Simulation summary

compound & system & theory & remark & result \\
\hline
nitrogen vacancy (V_N) in the vicinity of the Al2O3/Al0.25Ga0.75N(0001) interface & 0.9 Å into the Al0.25Ga0.75N from interface 2, the N face, (000-1), of Al0.25Ga0.75N against Al2O3, at a site bonded to 1 Al + 3 Ga & HSE06 & one site in one model; one charge is only metastable; this method missed its lab check & thermodynamic charge transition level ε(0/-1) referenced to the Al0.25Ga0.75N valence band maximum 4.05 eV; (0/-1) charge transition level below the CBM of Al0.25Ga0.75N -0.34 eV; (0/-1) charge transition level above the VBM of amorphous Al2O3 5.08 eV; E_CBM(a-Al2O3) − ε(0/-1) 0.36 eV \\
Ga vacancy near the interface of SiO2 on polar Al0.25Ga0.75N & 5.8 Å into the Al0.25Ga0.75N from interface 1, the metal face, (0001), of Al0.25Ga0.75N against SiO2, at a site bonded to 4 N & HSE06 & one site in one model; the defect moves or rebonds away from this site; not converged with the cell's size; a broken-symmetry spin state; this method missed its lab check & thermodynamic charge transition level ε(+2/0) referenced to the Al0.25Ga0.75N valence band maximum 1.04 eV; (+2/0) charge transition level below the CBM of Al0.25Ga0.75N 2.68 eV; (+2/0) charge transition level above the VBM of amorphous SiO2 1.93 eV; E_CBM(a-SiO2) − ε(+2/0) 5.54 eV \\